Compound	Case	Functional	Mean distance between bonded molybdenum and nitrogen atoms [Å]	Mean distance between bonded molybdenum and carbon atoms [Å]	Shortest intermolecular d(C···C) [Å]	Shortest intermolecular d(H···H) [Å]	Shortest intermolecular C···H distance [Å]
solid Mo(iPr-amd)(C5Me5)(NtBu)	molecular solid, space group P212121, 4 formula units in the primitive cell	rev-vdW-DF2	2.025	2.365	3.24	2.12	2.74